Relaxed structures from a DFT study of the reaction C=C + HCl → C(Cl)-CH of one molecule with one C=C bond in hydrogenated amorphous carbon (a-C:H) with 36% H (modelled as C96H54)

They can include metastable forms, forms that only their symmetry keeps from distorting, and reference structures, such as a clean host or a free molecule. Many lattices were held, and may come from another functional. Learned potentials proposed many of the starting structures, and made any amorphous part.

A cell of the film with the gas or its products, at a minimum along the reaction's path (96 C, 1 Cl and 55 H atoms), relaxed in r2SCAN+rVV10:
152
Lattice="10.3163 0.1272 0.0438 0.1271 10.4999 -0.0639 0.0438 -0.0637 10.2282" pbc="T T T"
C 3.76 0.358 0.098
C 6.372 8.567 0.067
C 8.24 10.078 0.123
C 4.995 4.127 0.195
C 9.708 10.418 0.237
H 9.652 0.993 0.44
H 6.387 1.665 0.514
H 3.841 7.433 0.508
C 0.968 8.427 0.776
H 3.798 2.597 0.934
H 8.857 2.97 0.907
C 4.438 5.427 0.923
C 2.275 9.215 0.883
C 4.731 0.405 1.027
C 8.807 6.795 1.047
C 4.784 2.96 1.241
C 7.783 5.621 1.207
C 5.606 1.644 1.273
C 2.956 5.234 1.299
C 10.164 6.357 1.437
C 6.524 6.483 1.407
C 0.956 7.007 1.434
H 0.291 1.744 1.518
C 6.485 9.048 1.543
C 10.218 9.605 1.47
H 7.262 3.048 1.612
C 7.78 9.981 1.58
H 0.273 4.128 1.677
C 8.321 3.125 1.849
C 5.146 9.712 1.803
C 5.317 5.872 2.026
C 2.172 6.414 2.086
C 10.028 5.072 2.199
C 6.903 7.729 2.24
C 8.418 7.699 2.197
C 8.904 9.103 2.16
C 2.731 9.567 2.235
H 2.32 3.313 2.314
C 8.477 4.619 2.293
H 2.882 7.217 2.276
C 3.039 4.133 2.441
H 4.8 6.755 2.385
C 10.251 1.519 2.534
C 4.132 9.181 2.504
C 7.582 0.727 2.609
C 6.25 1.4 2.603
C 4.449 3.57 2.625
C 0.46 10.406 2.626
C 8.71 1.904 2.772
H 8.785 7.227 3.109
C 1.864 10.122 3.085
H 0.503 1.973 3.216
C 5.259 4.862 3.202
H 4.329 8.351 3.179
H 8.96 9.339 3.217
H 6.529 7.649 3.271
C 0.339 5.242 3.523
C 1.752 5.842 3.486
H 7.658 0.222 3.576
H 10.214 10.255 3.57
C 5.583 1.664 3.745
C 4.42 2.546 3.738
C 7.99 4.731 3.78
C 2.828 4.836 3.802
H 4.05 6.577 3.852
H 10.038 6.179 3.968
C 4.189 5.531 4.133
H 8.182 5.756 4.075
H 6.404 3.408 4.2
C 6.47 4.486 4.166
H 1.765 6.673 4.196
C 8.655 2.274 4.3
C 0.12 4.049 4.37
C 2.27 10.294 4.536
H 3.188 0.113 4.614
C 8.967 3.792 4.606
H 9.485 1.703 4.743
C 3.543 2.67 4.755
C 1.116 3.368 4.94
C 2.544 3.79 4.868
H 6.311 0.139 5.016
H 1.557 0.583 5.087
C 6.197 1.225 5.053
H 4.155 8.417 5.218
H 8.93 8.751 5.199
C 7.483 1.978 5.276
C 2.143 9.025 5.334
H 9.158 6.581 5.404
C 4.757 5.545 5.528
H 7.324 9.439 5.494
H 3.569 2.006 5.616
H 0.922 2.513 5.584
C 5.971 4.954 5.598
C 3.168 8.192 5.626
H 1.154 8.789 5.733
H 5.535 1.441 5.897
H 2.751 4.229 5.862
C 8.129 8.852 5.94
C 8.292 6.437 6.04
C 8.711 3.843 6.121
C 7.653 2.77 6.335
C 7.626 7.522 6.405
H 9.634 3.563 6.642
H 1.102 5.416 6.578
C 3.117 7.111 6.598
C 4.031 6.086 6.676
C 8.166 5.155 6.765
C 6.64 4.76 6.981
H 8.652 10.558 7.244
C 0.967 6.195 7.324
H 5.731 8.045 7.301
C 8.58 9.465 7.261
C 6.811 3.302 7.374
C 1.979 7.139 7.546
H 9.561 9.063 7.522
C 6.735 7.742 7.626
H 3.984 4.312 7.847
C 4.323 5.358 7.991
Cl 2.106 2.36 8.063
C 8.924 5.491 8.071
C 10.106 6.431 8.083
H 2.378 10.101 8.065
C 5.9 5.328 8.247
H 3.748 9.027 8.204
C 7.479 8.988 8.228
H 6.753 9.812 8.272
H 9.326 4.545 8.461
C 1.853 8.092 8.583
C 6.645 3.072 8.679
C 6.601 6.594 8.699
C 2.775 9.259 8.665
H 6.948 2.133 9.131
C 7.973 6.095 9.114
C 10.014 7.349 9.143
C 3.664 5.857 9.246
C 6.281 4.305 9.485
C 0.801 7.972 9.515
H 3.654 1.126 9.627
H 2.414 4.109 9.553
H 10.327 10.154 9.559
H 4.32 3.758 9.663
C 7.826 8.681 9.681
H 1.566 5.595 9.849
C 8.687 7.3 9.838
H 5.749 9.177 9.755
H 7.629 0.297 9.856
H 8.407 4.161 9.933
C 2.535 5.111 10.003
C 7.649 4.925 10.064
C 5.981 7.052 10.12
C 2.984 9.701 10.068
C 4.485 6.625 10.202

A cell of the film with the gas or its products, at a minimum along the reaction's path (96 C, 1 Cl and 55 H atoms), relaxed in r2SCAN+rVV10:
152
Lattice="10.3163 0.1272 0.0438 0.1271 10.4999 -0.0639 0.0438 -0.0637 10.2282" pbc="T T T"
C 4.431 6.575 -0.014
C 3.769 0.338 0.103
C 6.343 8.518 0.075
C 8.203 10.05 0.131
C 9.67 10.395 0.223
C 5.042 4.057 0.267
H 9.614 0.971 0.427
H 3.833 7.388 0.402
H 6.396 1.63 0.566
C 0.959 8.409 0.743
H 8.785 2.933 0.896
C 2.262 9.201 0.855
C 4.731 0.369 1.044
H 3.824 2.56 1.006
C 4.436 5.411 0.96
C 8.797 6.768 1.036
C 7.781 5.588 1.197
C 5.612 1.595 1.323
C 4.811 2.912 1.317
C 2.952 5.191 1.307
C 10.156 6.338 1.425
C 6.522 6.439 1.405
C 0.945 6.99 1.418
C 10.202 9.587 1.447
H 0.246 1.75 1.491
C 6.468 9.004 1.552
C 7.762 9.943 1.593
H 7.219 3.042 1.657
H 0.27 4.108 1.663
C 5.13 9.668 1.81
C 8.286 3.101 1.856
C 5.32 5.836 2.048
C 2.161 6.389 2.076
C 10.024 5.048 2.19
H 2.883 7.185 2.244
C 6.899 7.686 2.243
C 8.412 7.665 2.19
C 8.899 9.069 2.154
C 2.713 9.549 2.208
H 2.323 3.274 2.34
C 8.47 4.595 2.285
H 4.827 6.736 2.4
C 10.225 1.512 2.509
C 3.036 4.1 2.46
C 4.103 9.145 2.495
C 7.575 0.684 2.637
C 0.443 10.403 2.587
C 6.24 1.345 2.651
C 4.455 3.545 2.671
C 8.69 1.883 2.773
C 1.848 10.137 3.037
H 8.786 7.193 3.1
H 0.487 1.966 3.184
C 5.26 4.841 3.214
H 4.281 8.306 3.162
H 8.974 9.298 3.212
H 6.534 7.601 3.277
C 0.337 5.22 3.514
C 1.745 5.828 3.48
H 10.209 10.248 3.538
H 7.683 0.181 3.601
C 5.579 1.633 3.791
C 4.427 2.535 3.793
C 7.986 4.713 3.774
C 2.826 4.827 3.807
H 4.027 6.566 3.796
H 10.031 6.15 3.964
C 4.187 5.534 4.108
H 8.179 5.738 4.068
H 6.402 3.394 4.221
C 6.463 4.471 4.173
H 1.755 6.664 4.185
C 8.654 2.255 4.3
C 0.12 4.031 4.368
C 2.248 10.355 4.476
H 3.166 0.175 4.551
C 8.966 3.776 4.599
H 9.49 1.681 4.732
C 3.554 2.682 4.81
C 2.549 3.804 4.9
H 1.524 0.658 4.987
C 1.119 3.374 4.964
H 6.319 0.118 5.062
C 6.207 1.202 5.091
H 4.127 8.503 5.167
H 8.928 8.751 5.219
C 7.492 1.96 5.288
C 2.114 9.102 5.29
H 9.141 6.59 5.388
C 4.767 5.606 5.478
H 7.313 9.422 5.487
H 0.908 2.515 5.6
C 5.96 4.967 5.584
C 3.14 8.272 5.574
H 3.584 2.009 5.665
H 1.124 8.861 5.682
H 5.562 1.427 5.946
H 2.749 4.293 5.872
C 8.116 8.848 5.948
C 8.278 6.436 6.025
C 8.706 3.841 6.11
C 7.658 2.767 6.334
C 7.616 7.516 6.407
H 1.039 5.503 6.478
C 3.082 7.176 6.522
H 9.629 3.576 6.636
C 4.014 6.166 6.589
C 8.156 5.152 6.748
C 6.632 4.762 6.962
H 8.466 0.065 7.316
C 0.92 6.259 7.25
H 5.714 8.02 7.295
C 8.545 9.47 7.274
C 6.806 3.301 7.363
C 1.919 7.205 7.458
H 9.532 9.086 7.54
H 4.062 4.337 7.601
C 6.72 7.728 7.627
C 4.29 5.397 7.837
H 2.462 10.083 8.005
C 8.912 5.491 8.051
C 10.074 6.452 8.053
C 5.872 5.332 8.194
H 3.765 8.947 8.232
C 7.447 8.974 8.237
H 6.714 9.791 8.29
H 9.327 4.551 8.441
C 1.808 8.123 8.525
C 2.788 9.243 8.646
C 6.642 3.06 8.666
C 6.585 6.571 8.691
H 6.951 2.117 9.109
C 7.958 6.075 9.1
C 9.989 7.343 9.123
C 3.665 5.695 9.179
Cl 1.935 3.49 9.357
H 4.122 4.77 9.414
C 6.277 4.274 9.49
C 0.78 7.981 9.474
H 10.272 10.119 9.537
H 3.708 1.125 9.649
C 7.795 8.654 9.687
H 4.392 3.555 9.766
C 8.669 7.278 9.832
H 5.709 9.119 9.765
H 7.577 0.267 9.876
H 8.409 4.141 9.906
H 1.508 5.683 9.929
C 7.645 4.901 10.047
C 2.437 5.135 9.994
C 2.978 9.694 10.049
C 5.964 6.993 10.129

A cell of the film after the reaction (96 C, 1 Cl and 55 H atoms), relaxed in r2SCAN+rVV10:
152
Lattice="10.3163 0.1272 0.0438 0.1271 10.4999 -0.0639 0.0438 -0.0637 10.2282" pbc="T T T"
C 4.46 6.595 0.044
C 3.77 0.333 0.056
C 6.359 8.514 0.077
C 8.213 10.048 0.116
C 4.998 4.116 0.222
C 9.676 10.405 0.218
H 9.604 0.98 0.439
H 6.389 1.644 0.527
H 3.907 7.397 0.535
C 0.958 8.407 0.713
C 2.263 9.196 0.809
H 3.795 2.578 0.947
H 8.811 2.938 0.905
C 4.731 0.373 1.001
C 4.463 5.409 0.958
C 8.8 6.766 1.044
C 7.784 5.586 1.215
C 5.599 1.614 1.276
C 4.783 2.935 1.253
C 2.98 5.182 1.32
C 10.16 6.332 1.424
C 6.532 6.441 1.431
C 0.954 6.982 1.398
C 10.21 9.588 1.437
H 0.26 1.748 1.504
C 6.48 9.012 1.546
H 7.234 3.035 1.645
C 7.769 9.948 1.577
H 0.27 4.105 1.678
C 5.138 9.678 1.78
C 8.298 3.099 1.859
C 5.331 5.828 2.068
C 2.166 6.383 2.076
C 8.906 9.078 2.145
C 10.023 5.047 2.2
C 8.421 7.673 2.195
C 2.724 9.536 2.162
H 2.32 3.282 2.323
C 8.471 4.591 2.297
H 2.882 7.179 2.259
C 6.908 7.698 2.254
H 4.828 6.72 2.427
C 10.233 1.502 2.517
C 3.042 4.1 2.458
C 4.113 9.142 2.454
C 7.57 0.691 2.611
C 6.234 1.358 2.608
C 4.45 3.536 2.644
C 0.462 10.391 2.582
C 8.693 1.877 2.773
C 1.873 10.118 3.008
H 8.799 7.207 3.107
H 4.295 8.31 3.129
H 0.491 1.949 3.2
C 5.259 4.827 3.23
H 8.977 9.319 3.2
H 6.544 7.625 3.289
C 0.333 5.216 3.524
C 1.744 5.818 3.482
H 10.239 10.225 3.536
H 7.654 0.185 3.576
C 5.575 1.628 3.754
C 4.418 2.517 3.756
C 7.98 4.702 3.788
C 2.822 4.812 3.81
H 4.041 6.545 3.847
H 10.03 6.148 3.978
C 4.181 5.505 4.142
H 8.171 5.728 4.08
H 6.397 3.378 4.236
C 6.456 4.455 4.191
H 1.758 6.654 4.185
C 8.647 2.244 4.302
C 0.112 4.022 4.375
C 2.312 10.298 4.444
H 3.23 0.116 4.502
C 8.959 3.764 4.61
H 9.479 1.668 4.737
C 3.545 2.653 4.775
C 2.54 3.773 4.886
H 6.319 0.106 5.016
H 1.6 0.591 4.992
C 1.11 3.351 4.954
C 6.198 1.188 5.057
H 4.203 8.411 5.189
H 8.854 8.723 5.184
C 2.183 9.028 5.23
C 7.479 1.947 5.282
H 9.112 6.565 5.397
C 4.736 5.536 5.536
H 7.242 9.385 5.501
H 3.586 1.975 5.625
H 0.898 2.482 5.579
C 5.948 4.933 5.618
C 3.198 8.194 5.558
H 1.18 8.776 5.582
H 5.541 1.398 5.907
H 2.749 4.242 5.867
C 8.063 8.817 5.937
C 8.253 6.408 6.039
C 8.694 3.818 6.123
C 7.643 2.742 6.341
C 7.58 7.485 6.413
H 1.019 5.488 6.475
C 3.073 7.121 6.533
H 9.617 3.55 6.647
C 3.989 6.079 6.675
C 8.141 5.126 6.767
C 6.622 4.732 6.991
C 0.879 6.268 7.219
C 8.525 9.441 7.249
H 8.574 10.536 7.224
H 5.692 7.994 7.327
C 6.796 3.272 7.38
C 1.845 7.247 7.385
H 9.517 9.056 7.495
C 6.703 7.701 7.644
H 4.031 4.294 7.845
C 4.32 5.349 7.989
C 10.047 6.443 8.045
H 2.373 10.181 7.995
C 8.9 5.471 8.065
H 3.673 9.027 8.11
C 5.879 5.299 8.249
C 7.442 8.953 8.233
H 6.711 9.771 8.288
C 1.719 8.202 8.442
H 9.326 4.536 8.457
C 2.716 9.308 8.581
C 6.629 3.04 8.686
C 6.586 6.552 8.717
H 2.998 6.749 8.821
H 6.931 2.098 9.133
C 7.956 6.06 9.118
C 9.973 7.329 9.114
C 3.591 5.945 9.189
Cl 2.025 3.47 9.36
C 0.75 8.003 9.436
C 6.268 4.274 9.494
H 10.285 10.152 9.531
H 3.713 1.123 9.605
H 4.305 3.79 9.698
C 7.804 8.645 9.682
C 8.669 7.265 9.838
H 5.719 9.103 9.762
H 7.587 0.26 9.854
H 8.403 4.129 9.93
C 2.515 5.087 10.046
H 1.568 5.608 9.973
C 2.966 9.699 9.998
C 7.642 4.89 10.068
C 5.982 6.991 10.155

A cell of the film with the gas or its products, at a minimum along the reaction's path (96 C, 1 Cl and 55 H atoms), relaxed in r2SCAN+rVV10:
152
Lattice="10.7473 0.3536 -0.4012 0.3643 10.5451 0.0131 -0.4098 0.0125 10.3852" pbc="T T T"
C 9.967 5.764 -0.073
C 9.749 10.322 0.149
C 3.369 7.892 0.182
C 0.397 7.987 0.153
H 3.464 2.186 0.276
H 5.778 2.391 0.303
C 6.379 5.456 0.269
C 7.699 5.769 0.261
H 1.212 4.978 0.389
C 8.054 8.309 0.401
H 10.467 1.619 0.533
H 3.786 3.889 0.606
C 10.29 8.057 0.726
H 2.557 6.023 0.757
C 6.645 8.722 0.818
C 5.444 6.549 0.903
C 9.666 1.023 0.992
H 8.769 1.659 0.971
C 8.26 6.908 1.044
C 9.254 9.095 0.986
C 9.777 6.697 1.101
H 3.234 8.226 1.218
H 6.655 9.697 1.324
H 4.626 6.052 1.436
C 6.188 7.583 1.81
H 4.181 1.333 2.169
C 7.523 7.082 2.313
C 10.342 6.315 2.439
C 8.908 9.317 2.433
C 9.989 0.802 2.492
H 1.602 1.887 2.583
H 3.518 3.708 2.692
H 0.434 5.269 2.787
H 4.875 9.027 2.839
H 7.447 6.175 2.925
H 9.814 1.773 2.974
H 5.812 2.825 3.115
C 5.542 8.188 3.072
C 9.349 10.384 3.137
C 1.745 0.967 3.163
C 4.353 1.238 3.249
H 10.552 3.939 3.177
C 8.04 8.241 3.153
C 0.702 0.124 3.274
H 5.075 0.424 3.382
H 8.008 3.815 3.448
H 4.424 5.809 3.355
H 7.767 2.015 3.527
C 3.931 3.674 3.708
C 10.054 6.771 3.7
H 4.954 7.474 3.655
C 4.974 2.544 3.766
C 6.756 8.648 3.863
H 1.213 9.752 3.863
C 3.025 0.908 3.985
C 4.637 4.959 3.989
H 1.842 3.355 4.099
C 10.046 4.006 4.131
C 9.136 7.831 4.074
C 8.701 3.96 4.269
C 7.672 1.377 4.391
H 3.451 10.443 4.434
C 8.654 10.737 4.4
C 2.763 3.336 4.693
C 10.726 6.217 4.884
C 5.543 5.019 4.966
C 6.853 9.199 5.066
C 2.912 1.895 5.206
C 5.43 2.456 5.231
H 2.266 5.299 5.239
H 6.115 5.927 5.163
H 0.783 1.5 5.337
C 9.214 8.493 5.347
C 10.626 4.697 5.351
C 6.729 1.644 5.491
C 8.232 9.689 5.48
C 8.316 4.218 5.647
H 6.352 0.668 5.739
H 0.498 8.918 5.672
H 5.996 9.356 5.72
C 2.468 4.377 5.793
C 5.713 3.854 5.884
C 10.67 8.569 5.894
C 1.655 1.524 5.998
C 4.246 1.819 6.042
H 8.748 7.717 6.099
H 4.433 0.75 6.225
C 0.387 6.771 6.191
C 9.438 4.605 6.315
H 10.129 10.855 6.274
H 1.765 0.516 6.433
C 7.144 3.754 6.495
C 1.19 3.99 6.542
H 3.662 5.845 6.728
C 7.362 2.253 6.842
C 3.443 4.803 6.944
C 8.251 10.156 6.999
C 1.475 2.525 7.096
C 4.733 4.01 7.143
C 9.204 0.37 7.202
H 7.303 5.657 7.229
H 5.26 6.628 7.155
C 8.863 1.862 7.277
C 4.212 2.562 7.414
C 0.849 6.34 7.439
H 8.349 9.198 7.499
C 9.816 2.757 7.61
C 7.11 4.686 7.667
C 9.598 4.274 7.781
C 1.159 4.944 7.763
Cl 8.49 7.25 7.824
C 0.116 8.508 7.807
C 7.09 10.761 7.788
C 6.462 1.538 7.894
C 2.78 2.457 7.953
C 10.429 9.943 8.116
C 5.667 4.762 8.207
C 5.335 6.265 8.187
C 0.509 2.132 8.259
C 2.592 4.827 8.295
H 6.483 10.049 8.334
H 2.728 1.434 8.367
C 0.653 7.29 8.38
H 0.7 1.085 8.524
C 5.121 1.985 8.544
C 8.283 4.405 8.624
H 6.207 6.788 8.575
C 0.191 4.427 8.849
H 4.685 1.029 8.872
H 8.135 3.386 9.008
C 4.167 6.618 9.02
C 2.495 3.436 9.051
C 2.993 5.993 9.135
H 5.812 8.645 9.087
C 0.964 3.166 9.309
C 5.713 4.251 9.674
H 7.77 8.28 9.705
C 10.563 9.823 9.665
C 4.915 2.947 9.844
H 6.688 3.794 9.774
C 0.711 6.904 9.809
H 8.533 10.605 9.843
C 8.398 5.263 9.851
H 2.659 8.724 9.9
C 0.101 5.407 10.038
C 5.268 8.719 10.03
H 4.658 9.628 9.98
C 3.428 3.132 10.209
C 2.174 6.661 10.235
C 4.377 7.506 10.201
H 0.726 2.879 10.341
H 0.695 10.067 10.366

A cell of the film after the reaction (96 C, 1 Cl and 55 H atoms), relaxed in r2SCAN+rVV10:
152
Lattice="10.7473 0.3536 -0.4012 0.3643 10.5451 0.0131 -0.4098 0.0125 10.3852" pbc="T T T"
C 3.874 3.188 -0.127
C 9.975 5.84 -0.089
H 1.183 2.889 0.03
C 3.373 7.962 0.092
C 6.39 5.561 0.225
C 7.704 5.885 0.19
C 0.432 8.019 0.16
C 9.831 10.392 0.183
C 8.098 8.424 0.31
H 3.521 2.265 0.36
H 5.826 2.506 0.358
H 1.215 5.008 0.448
H 3.818 3.982 0.63
H 10.663 1.598 0.659
H 2.615 6.087 0.734
C 10.311 8.113 0.723
C 6.662 8.837 0.678
C 5.452 6.661 0.834
H 8.955 1.746 1.027
C 8.265 7.028 0.955
C 9.291 9.169 0.982
C 9.805 1.05 1.071
C 9.77 6.775 1.088
H 3.242 8.33 1.116
H 6.66 9.828 1.153
H 4.653 6.177 1.407
C 6.192 7.727 1.691
C 7.501 7.205 2.195
H 4.22 1.226 2.25
C 10.297 6.354 2.449
C 8.94 9.336 2.448
C 10.056 0.779 2.578
H 1.704 1.776 2.617
H 3.481 3.536 2.701
H 7.376 6.258 2.712
H 4.815 9.118 2.725
H 0.427 5.354 2.775
C 5.532 8.319 2.946
H 9.888 1.744 3.073
C 8.032 8.295 3.118
C 1.814 0.88 3.239
H 5.822 2.779 3.167
H 10.603 3.915 3.2
C 9.392 10.363 3.184
C 4.401 1.159 3.331
C 0.749 0.074 3.382
H 5.14 0.369 3.481
H 8.066 3.748 3.479
H 4.109 5.778 3.517
H 4.992 7.548 3.511
H 7.814 1.981 3.594
C 3.9 3.564 3.714
C 9.957 6.682 3.719
C 4.986 2.486 3.817
C 6.728 8.802 3.751
C 4.489 4.889 4.013
H 1.233 9.726 4.012
C 3.079 0.823 4.076
H 1.822 3.232 4.171
C 10.105 3.918 4.16
C 8.829 7.575 4.219
C 8.765 3.843 4.301
C 7.711 1.352 4.462
H 3.508 10.361 4.531
C 8.682 10.704 4.465
C 2.758 3.242 4.739
C 10.681 6.144 4.89
Cl 7.581 6.444 4.882
C 5.341 4.986 5.03
C 6.798 9.291 4.986
C 2.942 1.822 5.287
C 5.448 2.428 5.285
H 2.258 5.221 5.252
H 0.82 1.399 5.435
C 10.657 4.606 5.386
H 5.578 5.974 5.391
C 9.112 8.416 5.506
C 8.188 9.666 5.52
C 6.758 1.633 5.556
H 0.415 8.873 5.649
H 5.916 9.437 5.61
C 8.39 4.08 5.685
H 6.385 0.661 5.812
C 2.478 4.313 5.822
C 5.704 3.834 5.906
C 10.608 8.529 5.887
C 1.692 1.452 6.094
C 4.276 1.79 6.119
C 0.326 6.72 6.186
H 4.481 0.729 6.327
C 9.492 4.488 6.348
H 8.742 7.79 6.321
H 10.049 10.822 6.304
C 7.168 3.763 6.512
H 1.817 0.458 6.557
C 1.21 3.935 6.581
H 3.649 5.819 6.721
C 7.368 2.255 6.914
C 3.45 4.778 6.96
H 5.265 6.649 7.098
C 8.187 10.11 7.073
C 1.499 2.482 7.168
C 4.755 4.005 7.176
H 7.401 5.725 7.237
C 9.167 0.326 7.256
C 8.865 1.825 7.375
C 0.793 6.296 7.442
C 4.237 2.561 7.478
H 8.276 9.143 7.575
C 9.833 2.702 7.722
C 7.165 4.743 7.662
C 9.63 4.228 7.831
C 1.163 4.916 7.784
C 0.069 8.469 7.805
C 7.061 10.772 7.868
C 6.469 1.556 7.963
C 2.808 2.452 8.022
C 5.349 6.305 8.133
C 10.402 9.908 8.126
C 5.703 4.809 8.196
C 2.603 4.83 8.306
C 0.539 2.101 8.35
C 0.598 7.254 8.378
H 6.448 10.1 8.445
H 2.771 1.44 8.462
H 6.217 6.845 8.52
H 0.753 1.063 8.633
C 5.147 2.023 8.623
C 8.31 4.432 8.635
C 0.217 4.41 8.894
H 4.713 1.081 8.988
C 4.172 6.661 8.956
H 5.813 8.651 8.95
H 8.12 3.435 9.055
C 2.521 3.454 9.098
C 3.006 6.024 9.1
C 0.998 3.167 9.374
H 7.868 8.424 9.613
C 5.737 4.331 9.671
C 10.604 9.846 9.66
H 6.711 3.88 9.79
C 8.41 5.351 9.811
C 0.723 6.912 9.812
H 2.644 8.762 9.78
H 4.672 9.684 9.796
C 4.949 3.026 9.885
C 5.279 8.777 9.893
H 8.625 10.741 9.894
C 0.126 5.424 10.069
C 4.381 7.578 10.113
C 2.198 6.704 10.197
H 0.755 10.09 10.297

A cell of the film after the reaction (96 C, 1 Cl and 55 H atoms), relaxed in r2SCAN+rVV10:
152
Lattice="10.7473 0.3536 -0.4012 0.3643 10.5451 0.0131 -0.4098 0.0125 10.3852" pbc="T T T"
C 3.895 3.168 -0.126
C 10.004 5.86 -0.068
H 1.199 2.877 0.047
C 3.566 7.895 0.084
C 6.437 5.479 0.226
C 7.747 5.808 0.226
C 9.695 10.353 0.185
H 5.843 2.459 0.332
C 8.132 8.308 0.338
H 3.535 2.243 0.351
C 0.651 8.171 0.394
H 1.244 5.016 0.509
H 10.55 1.568 0.584
H 3.855 3.951 0.643
H 2.719 6.051 0.729
C 6.706 8.744 0.671
C 5.507 6.572 0.798
H 8.839 1.769 0.902
C 9.676 1.064 1.016
C 8.284 6.939 1.021
C 9.233 9.124 1.011
C 10.393 8.125 1.069
H 3.615 8.187 1.118
H 6.704 9.741 1.131
C 9.778 6.718 1.153
H 4.664 6.109 1.318
Cl 1.761 9.121 1.626
C 6.205 7.643 1.694
H 10.891 8.253 2.017
H 4.135 1.299 2.231
C 7.503 7.127 2.258
H 1.684 1.807 2.43
C 8.797 9.379 2.419
C 9.875 0.894 2.541
C 10.211 6.172 2.503
H 3.499 3.686 2.738
H 4.885 9.119 2.686
H 0.211 5.032 2.848
H 7.378 6.209 2.845
C 5.514 8.254 2.933
H 9.589 1.859 2.975
H 5.788 2.782 3.143
C 8.006 8.247 3.145
C 9.248 10.426 3.128
C 1.681 1.06 3.23
C 4.302 1.221 3.313
H 10.647 3.744 3.286
H 4.477 5.776 3.326
C 0.559 0.361 3.486
H 5.005 0.395 3.465
H 8.088 3.742 3.483
H 4.865 7.545 3.455
H 7.702 2.016 3.582
C 3.924 3.663 3.749
C 4.955 2.521 3.808
C 9.943 6.653 3.756
C 6.696 8.653 3.804
C 4.657 4.941 3.993
C 2.966 0.938 4.053
H 1.843 3.339 4.146
C 9.033 7.762 4.143
C 10.112 3.866 4.216
C 8.766 3.861 4.318
H 0.995 10.149 4.284
C 7.628 1.377 4.443
C 8.584 10.729 4.417
H 3.355 10.461 4.48
C 2.759 3.336 4.745
C 10.641 6.124 4.943
C 5.577 5.005 4.957
C 6.768 9.19 5.016
H 6.189 5.896 5.103
C 2.909 1.903 5.277
C 5.427 2.451 5.273
H 2.239 5.293 5.294
C 9.163 8.506 5.272
C 10.656 4.604 5.415
H 0.791 1.485 5.458
C 8.154 9.644 5.471
C 6.716 1.642 5.551
H 5.897 9.395 5.638
C 8.363 4.169 5.679
H 6.338 0.671 5.804
C 2.469 4.37 5.837
H 0.422 8.799 5.816
C 5.737 3.856 5.901
C 10.505 8.461 5.973
C 1.677 1.518 6.095
C 4.25 1.825 6.093
H 4.434 0.754 6.275
C 0.244 6.683 6.271
H 10.055 10.783 6.312
C 9.476 4.542 6.361
H 1.816 0.512 6.528
C 7.178 3.762 6.514
C 1.21 3.965 6.609
H 3.671 5.835 6.731
C 7.367 2.254 6.897
C 3.463 4.795 6.96
H 5.331 6.557 7.024
C 8.154 10.083 7.013
C 1.505 2.516 7.183
C 4.767 4.012 7.157
H 7.418 5.711 7.238
C 8.86 1.822 7.344
C 9.49 10.846 7.251
C 4.237 2.572 7.46
C 0.761 6.298 7.519
C 10.68 8.758 7.477
H 8.233 9.104 7.499
C 9.835 2.706 7.694
C 7.184 4.728 7.669
C 9.639 4.246 7.837
C 1.176 4.928 7.819
C 7.031 10.753 7.811
C 6.465 1.541 7.939
C 2.814 2.464 8.023
C 5.397 6.26 8.076
C 5.728 4.778 8.187
C 10.262 9.853 8.155
C 2.62 4.829 8.311
H 2.777 1.446 8.448
C 0.542 2.116 8.351
H 6.389 10.083 8.358
H 6.26 6.807 8.462
C 0.564 7.258 8.466
H 0.76 1.075 8.62
C 5.144 2.006 8.595
C 8.335 4.428 8.645
H 4.7 1.063 8.945
C 0.238 4.424 8.929
C 4.232 6.615 8.892
H 5.987 8.564 8.936
H 8.155 3.429 9.064
C 2.536 3.454 9.109
C 3.052 6.011 9.078
C 1.007 3.17 9.393
H 7.92 8.253 9.644
C 5.764 4.285 9.655
H 4.78 9.581 9.712
C 10.461 9.873 9.651
H 6.732 3.815 9.753
C 8.453 5.336 9.825
C 5.394 8.684 9.842
C 4.962 2.991 9.868
C 0.81 6.971 9.904
H 2.817 8.758 9.865
H 8.452 10.656 9.921
C 4.507 7.488 10.035
C 0.167 5.45 10.127
C 2.3 6.693 10.209
H 0.512 10.26 10.187
